Calculated properties

Q: What does ωB97M-V//r2SCAN+rVV10 give for the reaction Ga* + 3 F* + PEt3(g) → Ga vacancy + GaF3(PEt3)(g) at a top Ga atom (originally bonded to 5 F) on GaF3(01-12) at its fivefold site (2.01 nm² cell) (remark: not checked against measurements)?
A: The overall reaction energy per atom removed is 2.70 eV.

Task: estimate the r2SCAN-D4//ωB97X-D3(BJ) result for the precursor complex in the gas-phase ligand metathesis of Ga(CH3)F2 with Al(CH3)3 giving Ga(CH3)2F and Al(CH3)2F (singlet) (remark: not checked against measurements).
Answer: enthalpy at 298 K relative to the separated reactants -61.9 kJ/mol

Task: estimate the r2SCAN ΔSCF result for the (Y(Zr)–F(O)) defect complex in ordered Hf0.5Zr0.5O2 [Pc] (polar orthorhombic phase, Hf and Zr in alternate (001) planes, charge 0, on the O site with 2 Zr at 2.04 to 2.16 Å and 1 Hf at 2.13 Å, atom: F with 1 Hf at 2.17 Å, 1 Y at 2.20 Å, 1 Zr at 2.26 Å and 6 O at 2.41 to 2.79 Å, part of the defect) (remark: such values missed their lab check, which had only other elements).
Answer: core-level F 1s binding-energy shift (relative to F on O's site at charge +1) -0.14 eV, initial-state part of the F 1s shift (relative to F on O's site at charge +1) -0.24 eV and final-state (screening) part of the F 1s shift (relative to F on O's site at charge +1) 0.10 eV

Task: estimate the r2SCAN ΔSCF on r2SCAN+rVV10 geometries result for an O atom (in C5O5W; bonded to C; O-C 1.16 Å; one of 4 alike) of reacted W(CO)6 (split into C5O5W (on Pd) and CO (on Pd)) on bare Pd(111) surface (coverage 0.95 per nm²) (remark: its lab check passed, but had no case like this; other products may be lower).
Answer: core-level O 1s binding energy (from the Fermi level, calibrated to one measured line) 531.20 eV

Q: What does r²SCAN give for an O atom (bonded to 3 In; 2.66 Å from the defect) at an O vacancy (charge +2; the missing O was bonded to 4 In and 1 Zn; nearest metals Zn at 2.3 Å, In at 2.4 Å, In at 2.4 Å, In at 2.5 Å and In at 2.8 Å) in amorphous In-Zn-O with In:Zn = 2:1 (remark: not checked against measurements; a learned potential made the glass; includes a lasting rearrangement of the glass; without the cell's charged background, about 0.2 eV higher per unit of positive charge; with the core hole its sign may differ)?
A: The initial-state O 1s binding-energy shift (relative to its element's mean in the defect-free film) is 0.34 eV and the initial-state O 1s binding-energy shift (relative to the same atom without the defect) is 0.17 eV.

Q: What does optB88-vdW//rev-vdW-DF2 give for MoO2 on Mo(321) (1.11 nm² cell) (remark: not checked against measurements; lies above a mixture of thinner and denser layers in rev-vdW-DF2)?
A: The mean adsorption energy per adsorbate (negative if bound) (6.3 per nm²) is -6.90 eV.

Q: What does DD-r2SCAN give for interstitial W in alpha-Al2O3 [R-3c] (net spin 1 μB at charge +5 and 0 μB at charge +4) (remark: one charge is never the lowest (negative U); the same atoms are lower as another defect; it has rearranged away from the named sites; an unsure charge correction)?
A: The transition level above valence band (+5/+4) is 3.84 eV and the transition level below conduction band (+5/+4) is 6.31 eV.

Task: estimate the GGA-PBEsol result for randomly placed Mo atoms on Ta sites in Ta [Im-3m] (6.0 per 100 lattice sites).
Answer: shortest distance from Mo to the nearest Mo 2.78 Å, shortest distance from Mo to the nearest Ta 2.74 Å and shortest distance from Ta to the nearest Ta 2.77 Å

Task: estimate the r2SCAN+rVV10 result for the reaction Si-OH + HBr → Si-Br + H2O of one molecule with one Si-OH bond in amorphous SiO2 with one OH group per six Si atoms (Si36O75H6 model) (at one 1.61 Å bond picked for a low transition state, with the attacked Si bonded to 4 O, and the leaving O to 1 H and 1 Si at an angle of 125° to the bond, with the molecule beside it, before it reacts) (remark: the glass is a bond-switching model).
Answer: distance from the attacked Si to the leaving O 1.63 Å, distance from the attacked Si to the molecule's Br 4.46 Å, distance from the molecule's Br to the transferred H 1.44 Å and distance from the leaving O to the transferred H 1.97 Å

Task: estimate the PBE0-D3(BJ)//ωB97X-D3(BJ) result for the gas-phase oxidative addition MoHCp(CO)2 + SiH2Cl2 → MoH(SiH2Cl)CpCl(CO)2 (remark: the same calculation in ωB97M-V missed its lab check on transition metals' reaction enthalpies).
Answer: reaction enthalpy at 298 K -114.3 kJ/mol

Task: estimate the HSEsol result for the (H(i)–Ca(La)) defect complex in rhombohedral LaAlO3 [R-3c] (in its lowest form at each charge) (remark: rough, as the host's stress is far from linear; the pair may not be bound; not checked against measurements).
Answer: pressure coefficient of the transition level's height above the valence band (0/-2) 11 meV/GPa and pressure coefficient of the transition level's depth below the conduction band (0/-2) -22 meV/GPa

Task: estimate the r2SCAN+rVV10 on r2SCAN geometries result for the recoil ejection of SiF from the surface of Si(110) with one Si-H bond per outermost atom, of which 9.6 per nm² are converted to Si-F (kick along the outward normal to the group SiF as a whole, which has 3 Si-Si bonds to the surface and whose Si lies 1.34 Å below the highest atom, 1.25 nm² cell at 0 K) (remark: the same calculation in r2SCAN missed its lab check on differences between elements' cohesive energies).
Answer: frozen-atom removal energy (to take neutral SiF far away with every atom frozen) 6.55 eV

Q: What does TASK give for V_Ga near the interface of pseudomorphic Al0.5Ga0.5N on GaN(0001) (4.1 Å into the Al0.5Ga0.5N from interface 1, the Ga face, (0001), of GaN against Al0.5Ga0.5N, at a site bonded to 4 N) (remark: one site in one model; one charge is only metastable; a broken-symmetry spin state; the same calculation in HSE06 missed its lab check)?
A: The transition level above valence band of GaN (+1/0) is -0.01 eV.

Task: estimate the PBEsol ΔSCF on r2SCAN+rVV10 geometries result for a Cl atom (bonded to 3 Co of the surface) of the adsorbed product of the step TaCl5 → TaCl4* + Cl* on bare Co(0001) (coverage 1.19 per nm²) (remark: its lab check passed, but had no case like this; the product may have lower forms).
Answer: core-level Cl 2p3/2 binding energy (from the Fermi level, calibrated to one measured line) 198.65 eV

Q: What does B2GP-PLYP-D3(BJ)//ωB97X-D3(BJ) give for the gas-phase dissociative ionization e⁻ + TeH(OtBu) → TeH⁺ + OtBu + 2 e⁻ (remark: not checked against measurements)?
A: The thermochemical threshold energy at 0 K is 11.11 eV.

Task: estimate the HISS result for a silicon vacancy (V_Si) in the vicinity of the Si(001)-Si3N4 interface (5.4 Å into the Si from interface 1, at a site bonded to 4 Si, Fermi level at the VBM of Si, against Si) (remark: one site in one model; not checked against measurements).
Answer: formation energy (charge +2) 3.76 eV, formation energy (charge +1) 3.78 eV, formation energy (charge 0) 3.90 eV, formation energy (charge -1) 5.08 eV and formation energy (charge -2) 6.56 eV

Task: estimate the DD-r2SCAN result for the (H(i)–Mn(Ga)) defect complex in α-GaN (in its lowest form at each charge) (remark: the pair may not be bound; not checked against measurements).
Answer: relaxation volume (charge +2, Fermi level at the valence band top) 7.5 Å³, relaxation volume (charge +2, Fermi level at the conduction band bottom) 19.6 Å³, slope of the formation energy with tensile biaxial strain in the (001) plane (charge +2, Fermi level at the valence band top) -133 meV/% and slope of the formation energy with tensile strain under uniaxial stress along [100] (charge +2, Fermi level at the valence band top) -45 meV/%

Task: estimate the r2SCAN+rVV10 result for zinc blende GaN co-doped with 8.33% Sr and 8.33% Ge on the cation sites (stress-free, one quasi-random Ga40Sr4Ge4N48 cell).
Answer: volume per cation site 23.81 Å³

Q: What does ωB97M-V without VV10//ωB97X-D3(BJ) give for gaseous CoCp(CO)(NCMe) (name: (acetonitrile)(carbonyl)(cyclopentadienyl)cobalt) (remark: not checked against measurements; a ground state's spin is unsure)?
A: The mean static electronic polarizability is 19.7 Å³.

Task: estimate the RPBE//rev-vdW-DF2 result for the reaction SiHCl3* → SiHCl2* + Cl* on Si-terminated NbSi2(10-12) precovered with 16.9 Nb per nm² (1.53 nm² cell) (remark: the surface itself rearranges; the layer rearranges into a lower form than its reference; an adsorbed state may be short-lived; it may split as it lands; counts from the reactant's rearranged layer; the layer is metastable; the path may rise further; only an estimate, as no saddle converged; a reactant or product has no intact minimum).
Answer: activation barrier from the adsorbed reactant 0.37 eV

Q: What does DD-PBE0 + transition-state theory with r2SCAN prefactors give for H interstitial in amorphous SnO2 (mean over samples) (remark: a learned potential made the glass; the activation energy is too high, to judge by measurements on In-Ga-Zn oxides)?
A: The log10 of the defect's diffusivity in cm²/s (charge +1, at 100 °C) is -18.7, the log10 of the defect's diffusivity in cm²/s (charge +1, at 200 °C) is -15.1, the log10 of the defect's diffusivity in cm²/s (charge +1, at 300 °C) is -12.7 and the log10 of the defect's diffusivity in cm²/s (charge +1, at 400 °C) is -11.1.

Q: What does r²SCAN give for polar orthorhombic (Pca21) HfO2 with Ho on 12.5% of the cation sites and compensating vacancies on 3.12% of the O sites (stress-free, one quasi-random Hf28Ho4O62 cell) (remark: not checked against measurements)?
A: The lattice constant a is 5.262 Å, the lattice constant b is 5.068 Å and the lattice constant c is 5.122 Å.

Task: estimate the HISS result for a Ti(C) center in C [Fd-3m] (net spin 0 μB at charge 0 and 1 μB at charge -1) (remark: such values missed their lab check).
Answer: emission width at 0 K (electron capture at charge 0) 0.23 eV

Task: estimate the r2SCAN ΔSCF result for an O atom (neighbours Ga at 1.82 Å (which has 4 O), Ga at 1.83 Å (4 O), In at 2.55 Å (5 O); 2.4 Å from the defect) at interstitial H (charge -1; as H on metal; nearest metals Ga at 1.8 Å, In at 2.0 Å, In at 2.1 Å, Ga at 3.0 Å and Ga at 3.6 Å) in amorphous In-Ga-O with In:Ga = 1:2 (remark: not checked against measurements; a learned potential made the glass; usually not the lowest form at this charge; without the cell's charged background, about 0.2 eV higher per unit of positive charge).
Answer: core-level O 1s binding-energy shift (relative to its element's mean in the defect-free film) -0.47 eV

Task: estimate the HSE06 on r2SCAN geometries result for a Zn atom (bonded to 4 O; 2.44 Å from the defect) at an O vacancy holding two H (charge 0; as two H on metals; the missing O was bonded to 4 Zn; nearest metals Zn at 1.9 Å, Zn at 1.9 Å, Zn at 2.3 Å, Zn at 2.4 Å and Zn at 3.1 Å) in amorphous In-Zn oxide (In:Zn = 1:5) (remark: such values missed their lab check; a learned potential made the glass).
Answer: quadrupole coupling C_Q of ⁶⁷Zn 27.1 MHz

Q: What does RPBE at r2SCAN's lattice give for the (H(i)–v(O)) defect complex in zircon (ZrSiO4) (charge -3, C1 symmetry, local vibrational mode: the highest of 3, mainly a stretch of Zr-H)?
A: The harmonic wavenumber is 1611 cm-1.

Q: What does HSE give for the (C(As)–Be(B)) defect complex in zincblende BAs (in its lowest form at each charge) (remark: the pair may not be bound; not checked against measurements)?
A: The transition level above the valence band top at a hydrostatic volume change of -1.5% (-1/-2) is 0.500 eV, the transition level above the valence band top at a hydrostatic volume change of +1.5% (-1/-2) is 0.506 eV, the transition level above the valence band top at -2% biaxial strain in the (001) plane in the most favourable orientation (-1/-2) is 0.414 eV, the transition level above the valence band top at +2% biaxial strain in the (001) plane in the most favourable orientation (-1/-2) is 0.335 eV, the transition level above the valence band top at -1% strain under uniaxial stress along [110] in the most favourable orientation (-1/-2) is 0.430 eV and the transition level above the valence band top at +1% strain under uniaxial stress along [110] in the most favourable orientation (-1/-2) is 0.448 eV.

Q: What does ωB97X-D3(BJ) give for gaseous Ta(CH3O)4(OH)?
A: The dipole moment is 0.58 D.

Q: What does harmonic transition-state theory on rev-vdW-DF2 give for the reaction SiH2I2* → SiHI2* + H* on Si-terminated tetragonal WSi2(112) precovered with 14.5 F per nm² (1.24 nm² cell) (remark: this method missed its lab check on clean surfaces' barriers; the layer has a lower arrangement that the search missed; the surface itself rearranges; counts from the reactant's rearranged layer; may include a further rebuilding of the surface; only an estimate, as no saddle converged)?
A: The log10 of the reaction probability per collision from the gas (300 °C, if the layer doesn't block it) is -13.2.

Q: What does a collision-limit estimate on ωB97M(2)//PBE0-D3(BJ) give for the gas-phase reaction LaCp2(OSiMe3) → LaCp2 + OSiMe3 (remark: not checked against measurements)?
A: The log10 of an upper bound on the high-pressure rate constant in s⁻¹ (200 °C) is -41.2, the log10 of an upper bound on the high-pressure rate constant in s⁻¹ (300 °C) is -30.6 and the log10 of an upper bound on the high-pressure rate constant in s⁻¹ (400 °C) is -23.1.

Q: What does ωB97M-V//ωB97X-D3(BJ) give for the gas-phase dissociation S(OiPr)2⁻ → S(OiPr)⁻ + OiPr (remark: not checked against measurements)?
A: The dissociation energy at 0 K is 1.21 eV.

Task: estimate the DD-PBE0 result for F_i in a-In-Ga-Zn-O (In:Ga:Zn = 2:2:1) (remark: a learned potential made the glass; not checked against measurements; a lower hop is often missed; one hop doesn't show how mobile it is).
Answer: standard deviation over sites of the lowest single-hop barrier (charge -1, F moves to another place) 0.48 eV